DFT results

formula  symmetry  theory  remark  magnetic moment [μ_B/atom]
K3Mn2NiP3  P4/nmm  DFT-r2SCAN  -  0.00
K2NaMnF6  I4/mmm  r²SCAN+U  the magnetic order is undecided  0.40
layered LiRhO2  -  r²SCAN+rVV10  -  0.00
Cl1 Te2  Fmmm  r²SCAN+D4  -  0.00
Na(HF)2F·H2O  C2  r²SCAN+rVV10  -  0.00
C2 Mo1 V1  P63/mmc  DFT-PBE  -  0.00
I6 K2 Re1  Fm-3m  DFT-PBE  -  0.00
Ge1 Lu1 Rh1  Pnma  DFT-r2SCAN  -  0.00
Au1 K3 O1  Pm-3m  DFT-r2SCAN  -  0.00
Mg2Cr5S7  P1  DFT-r2SCAN  -  0.00
Al1 Cr1 Ga2 O6  Cmc21  r²SCAN+U  -  0.00
BaZnAs2  Imm2  r²SCANh  -  0.00
B3 Na1 Si1  R-3m  DFT-r2SCAN  -  0.00
Be1 F4 O4 P2  Cc  r²SCAN+rVV10  -  0.00
CsAlTeS  P-1  HSEsol  -  0.00
Ho2 Pd3 Sb2  Pn-3m  DFT-r2SCAN  4f moments left out  0.00
Na2 O4 Zn3  C2/m  DFT-r2SCAN  -  0.00
LiGdW2O8  P2/c  DFT-HSE06  -  0.00
CsCuTe  P63/mmc  DFT-r2SCAN  -  0.00
La1 N2  P42/mnm  DFT-PBE  -  0.00
H7 K2 V1  P3m1  DFT-PBEsol  -  0.00
TiVAs2  P-3m1  DFT-PBEsol  -  0.00
K1 Lu2 O4 Tl1  R-3m  DFT-PBE  -  0.00
Al1 B1 Ca1 O4  Pnma  DFT-r2SCAN  -  0.00